[transition-state theory on r2SCAN+rVV10] borophosphosilicate glass with a 3:2:14 molar ratio of boron to phosphorus to silicon (model composition Si28B6P4O75), one CO2 molecule, at the limiting constriction of one cell, ringed by 8 Si, 1 B, 2 P and 11 O atoms, centre 1.85 Å from the nearest atom of the unperturbed matrix, nearest contact C–O at 2.52 Å (remark: not checked against measurements; the glass is a bond-switching model; uncertain by an order of magnitude or more; a real film may be far more permeable): log10 of that cell's dilute-gas permeability in mol/(m s Pa) at 200 °C = -19.4, log10 of that cell's dilute-gas permeability in mol/(m s Pa) at 400 °C = -18.1, log10 of that cell's dilute-gas permeability in mol/(m s Pa) at 900 °C = -16.8
[transition-state theory on r2SCAN+rVV10] porous OSG low-k dielectric (SiCOH) with Si:CH3 = 3:2 (represented by Si27C18O45H54), one HF molecule, single-cell bottleneck, center-to-nearest-atom distance 2.59 Å in the pristine glass, closest approach 2.27 Å between H and O (remark: not checked against measurements; the glass is a bond-switching model; a lower path may be missing; uncertain by an order of magnitude or more; a real film may be far more permeable): log10 of that cell's dilute-gas permeability in mol/(m s Pa) at 200 °C = -11.2, log10 of that cell's dilute-gas permeability in mol/(m s Pa) at 400 °C = -11.7
[transition-state theory on r2SCAN on r2SCAN+rVV10 geometries] a-SiO2, one Cl2 molecule (remark: not checked against measurements; a learned potential made the glass; may hold only below about 10^2 Pa; uncertain by an order of magnitude or more; a real film may be far more permeable): common logarithm of the infinite-dilution permeability in mol m⁻¹ s⁻¹ Pa⁻¹ at T = 25 °C (median of 5 supercells) = -45.8
[transition-state theory on r2SCAN+rVV10] amorphous hydrogenated silicon nitride (SiN:H) with 20 atomic percent hydrogen (simulation cell Si44N62H26), one NH3 molecule, passing through a ring of 6 Si and 6 N at one periodic cell's bottleneck, centred 2.03 Å from the nearest atom of the undisturbed structure, closest contact 1.49 Å between H of the gas and N of the glass (remark: not checked against measurements; the glass is a bond-switching model; may hold only below about 10^0 Pa; for the intact gas, which may also react with the glass; a lower path may be missing; uncertain by an order of magnitude or more; a real film may be far more permeable): log10 of that cell's dilute-gas permeability in mol/(m s Pa) at 25 °C = -47.9